Simulation summary

ωB97M-V//ωB97X-D3(BJ) gives the gas-phase dissociation Mo(NtBu)Me⁻ → Mo(NtBu) + CH3⁻ (remark: not checked against measurements; a ground state's spin is unsure) a D(0 K) of 3.74 eV.
ωB97M-V//ωB97X-D3(BJ) gives the Cl⁻ + CoCl(C2H4) dissociation channel of isolated CoCl2(C2H4)⁻ (remark: not checked against measurements) a D(0 K) of 1.93 eV.
ωB97M-V//ωB97X-D3(BJ) predicts that the gas-phase reaction CHF2CHF2⁻ (weakly bound complex) → CHF2CF2⁻ + H (parent molecule: 1,1,2,2-tetrafluoroethane) (remark: not checked against measurements; the ion is at best metastable) has a D(0 K) of 2.21 eV.
ωB97M-V//ωB97X-D3(BJ) predicts that the gas-phase dissociation 1-C4H8⁺ → allyl + CH3⁺ (parent molecule: 1-butene, allyl: allyl radical) (remark: not checked against measurements) has a D(0 K) of 3.62 eV.